Simulation summary

| compound | space group | system | functional | remark | result |
|---|---|---|---|---|---|
| BaAu2 | P6/mmm | on the lattice of BaGe2 | r2SCAN+SOC | - | DOS near E$_{F}$ (about ±0.2 eV) 0.479 states/eV per atom |
| Ti$_{2}$MnPt$_{2}$CoAl$_{2}$ | P$\bar{4}$m2, #115 | - | DFT-PBEsol | - | DOS near E$_{F}$ (about ±0.2 eV) 0.657 states/eV per atom; spin polarization near E$_{F}$ -21.98 %; largest atomic spin magnetic moment 0.990 Bohr magnetons |
| LaYRe2CSi2 | Cm | - | DFT-HSE06 | - | DOS near E$_{F}$ (about ±0.2 eV) 0.418 states/eV per atom |
| W2InC | P63/mmc | - | AM05 | - | DOS near E$_{F}$ (about ±0.2 eV) 0.625 states/eV per atom |
| CoPd$_{7}$ | Fm$\bar{3}$m, #225 | lattice fixed to that of CoFe$_{7}$ | r2SCAN+rVV10 | - | DOS near E$_{F}$ (about ±0.2 eV) 0.917 states/eV per atom; spin polarization near E$_{F}$ -40.00 %; largest atomic spin magnetic moment 2.187 Bohr magnetons |
| TaNb3B4 | Pm-3m | -0.8% uniaxial strain along [110] | r2SCAN+D3(BJ) | - | DOS near E$_{F}$ (about ±0.2 eV) 0.206 states/eV per atom; strain energy 0.895 meV per atom; uniaxial stress (tension positive) -2.969 GPa |
| CdO | Pm-3m | at 6 GPa | DFT-HSE06 | - | DOS near E$_{F}$ (about ±0.2 eV) 0.095 states/eV per atom |
| TiVGe4 | F222 | +2.4% biaxial strain in the (001) plane, other dimensions held | optB88-vdW | - | DOS near E$_{F}$ (about ±0.2 eV) 0.495 states/eV per atom |
| Pd$_{4}$Au$_{5}$ | C2/m, #12 | - | MS-PBEl | - | DOS near E$_{F}$ (about ±0.2 eV) 0.626 states/eV per atom |
| rock-salt ZrN | Fm$\bar{3}$m, #225 | - | MN15-L | - | DOS near E$_{F}$ (about ±0.2 eV) 0.316 states/eV per atom; mean Fermi velocity ⟨v$_{F}$⟩ 10.73 10⁵ m/s |
| BaAlTe$_{2}$F | P4/mmm, #123 | - | TASK | - | DOS near E$_{F}$ (about ±0.2 eV) 0.094 states/eV per atom |
| CuGaF4 | P-43m | at 4 GPa | DFT (LDA) | - | DOS near E$_{F}$ (about ±0.2 eV) 1.295 states/eV per atom |
| Ir$_{2}$PtNi | P4/mmm, #123 | - | DFT-HSE06 | - | DOS near E$_{F}$ (about ±0.2 eV) 0.921 states/eV per atom; mean Fermi velocity ⟨v$_{F}$⟩ 4.698 10⁵ m/s |
| VMn$_{2}$ | I4/mmm, #139 | - | DFT-r2SCAN | - | DOS near E$_{F}$ (about ±0.2 eV) 1.060 states/eV per atom; mean Fermi velocity ⟨v$_{F}$⟩ 3.334 10⁵ m/s |
| Pd$_{3}$SeS$_{5}$ | R3, #146 | -1% biaxial strain parallel to (0001) | HSE06+D3(BJ) | - | DOS near E$_{F}$ (about ±0.2 eV) 0.152 states/eV per atom |
| Sr$_{2}$CoO$_{2}$Cl$_{2}$ | I4/mmm, #139 | - | v2-sregTM | - | DOS near E$_{F}$ (about ±0.2 eV) 0.129 states/eV per atom; spin polarization near E$_{F}$ -43.27 %; largest atomic spin magnetic moment 2.287 Bohr magnetons |
| CaPt$_{2}$GaPb | P4/nmm, #129 | -0.8% biaxial strain parallel to (001) | v2-sregTM | - | DOS near E$_{F}$ (about ±0.2 eV) 0.484 states/eV per atom |
| TiCo$_{2}$IrSi$_{5}$ | P3m1, #156 | - | DFT-r2SCAN | - | DOS near E$_{F}$ (about ±0.2 eV) 0.485 states/eV per atom |
| Ti$_{5}$In$_{2}$N$_{3}$ | R$\bar{3}$m, #166 | - | BEEF-vdW | - | DOS near E$_{F}$ (about ±0.2 eV) 0.598 states/eV per atom |
| Sc$_{5}$CoGa$_{4}$ | P4/mmm, #123 | -1% biaxial strain parallel to (001) | SCAN | - | DOS near E$_{F}$ (about ±0.2 eV) 0.372 states/eV per atom; spin polarization near E$_{F}$ 10.92 %; largest atomic spin magnetic moment 1.409 Bohr magnetons |
| Ta3NbW2Co2 | Pmm2 | on the lattice of Ta3NbW2Ru2 | optB88-vdW | - | DOS near E$_{F}$ (about ±0.2 eV) 0.914 states/eV per atom; spin polarization near E$_{F}$ 20.36 %; largest atomic spin magnetic moment 1.015 Bohr magnetons |
| Au$_{5}$Zn$_{4}$Ge | P4/mmm, #123 | at a pressure of 16 GPa | DFT-r2SCAN | - | DOS near E$_{F}$ (about ±0.2 eV) 0.209 states/eV per atom |
| AgScInAl | Pmmm | +1.5% uniaxial strain along [010] | DFT (LDA) | - | DOS near E$_{F}$ (about ±0.2 eV) 0.555 states/eV per atom; mean Fermi velocity ⟨v$_{F}$⟩ 5.890 10⁵ m/s |
| TaMo$_{8}$ | I4/mmm, #139 | at a pressure of 1.5 GPa | DFT-r2SCAN | doubtful: the k-mesh, or the interpolation on it, may be too coarse | DOS near E$_{F}$ (about ±0.2 eV) 0.518 states/eV per atom |
| Sr$_{2}$Pt$_{4}$AgSb$_{3}$ | P$\bar{4}$m2, #115 | -4.5% strain along [001], no Poisson relaxation | WC | doubtful | DOS near E$_{F}$ (about ±0.2 eV) 0.365 states/eV per atom |
| Ag | Im$\bar{3}$m, #229 | - | DFT-PBEsol | - | DOS near E$_{F}$ (about ±0.2 eV) 0.281 states/eV per atom; mean Fermi velocity ⟨v$_{F}$⟩ 13.68 10⁵ m/s; C11 108.2 GPa; C12 118.8 GPa; C44 66.46 GPa |
| Pd$_{2}$S$_{3}$ | R$\bar{3}$m, #166 | at a pressure of 4.5 GPa | N12 | - | DOS near E$_{F}$ (about ±0.2 eV) 0.302 states/eV per atom |
| YbPt$_{5}$ | Cm, #8 | +1% biaxial strain parallel to (001) | DFT-HSE06 | - | DOS near E$_{F}$ (about ±0.2 eV) 0.821 states/eV per atom |
| cubic BaNbO$_{3}$ | - | - | MS-B86bl | - | DOS near E$_{F}$ (about ±0.2 eV) 0.252 states/eV per atom |
| Pd$_{6}$NiBi | P4/mmm, #123 | uniaxially strained by +1% along [001] | DFT-r2SCAN | - | DOS near E$_{F}$ (about ±0.2 eV) 1.016 states/eV per atom; spin polarization near E$_{F}$ -51.71 %; largest atomic spin magnetic moment 1.178 Bohr magnetons |
| B2Al2AsSb3 | Fmm2 | - | BLYP | - | DOS near E$_{F}$ (about ±0.2 eV) 0.014 states/eV per atom |
| Ag$_{3}$Cu$_{5}$ | P2/m, #10 | +3% biaxial strain parallel to (001) | DFT-PBEsol | doubtful: the k-mesh, or the interpolation on it, may be too coarse | DOS near E$_{F}$ (about ±0.2 eV) 0.298 states/eV per atom |